HSE run on CoNa2O3 in Cmc21, #36 finished: calculated band gap = 2.97 eV